formula; symmetry; system; functional; remark; result
Sc4SiS2; Pnma, no. 62; no spin; DFT-r2SCAN; -; formation energy per atom -1.5 eV per atom
Au7Tl2; R-3m, no. 166; -; DFT-r2SCAN; -; formation energy per atom 0.0 eV per atom
NiV11O18; P1, no. 1; -; r2SCAN+U; -; formation energy per atom -2.4 eV per atom
cubic Laves phase LuCo2; -; -; PBEsol+DMFT at 600 K with a fixed double counting; -; magnetic-ion character at the poorer band edge in DMFT, set to 0 if gapless or if a wide band determines the gap 0.00 %
Ba2SrY2Cu2PtO10; C2/m, no. 12; -; r2SCAN+U+rVV10; -; "max. atomic moment 0.64 μB; saturation magnetic polarisation Js 0.00 T; energy change from FM to the most stable non-FM ordering -3 meV per magnetic atom"
Cu2GaBSe4; I-4, no. 82; -; DFT-r2SCAN; -; "G 40 GPa; modulus of elasticity in tension 104 GPa"
SbO(PO4); C2/c, no. 15; -; DFT-r2SCAN; -; formation energy per atom -1.9 eV per atom
CuC2H3PO3·H2O; P2_1/c, no. 14; -; r2SCAN+U+rVV10; -; theoretical smallest direct gap 1.87 eV
Nd6RuO12; R-3, no. 148; -; DFT-r2SCAN; 4f moments left out; "max. atomic moment 1.10 μB; saturation magnetic polarisation Js 0.08 T; energy change from FM to the most stable non-FM ordering 1 meV per magnetic atom"
SrLa2Te4; I-42d; -; DFT-HSE06; -; magnetic moment per atom 0.0 μB/atom
Ti2S3; C2/m, no. 12; no spin; DFT-r2SCAN; -; cell volume per atom 17 Å³ per atom
Ti6Ga2C; P-3m1; -; DFT-r2SCAN; -; "G 75 GPa; modulus of elasticity in tension 188 GPa"
Na2NiO2; Cmc21; -; r2SCAN+U; -; "ρ 3.91 g/cm3; formation energy ΔEcp relative to the most competing phases -17 meV per atom"
Li3Ba3Cu4N4; Immm; -; DFT-r2SCAN; -; theoretical VBM–CBM gap 0.0 eV
MgZrN2; I4_1/amd, no. 141; -; r2SCANh; -; magnetic moment per atom 0.0 μB/atom
CaFe5As3; P2_1/m, no. 11; -; DFT-r2SCAN; -; "ρ 6.62 g/cm3; formation energy ΔEcp relative to the most competing phases 41 meV per atom; cohesion energy 4.10 eV per atom; Fermi-level density of states 0.40 per eV per atom"